{"formula": "K₂SiAsP", "sg": "Ima2, No. 46", "case": "-2.4% [001] uniaxial strain, lateral dimensions fixed", "xc": "r2SCAN50", "theoretical electronic band gap [eV]": 4.06}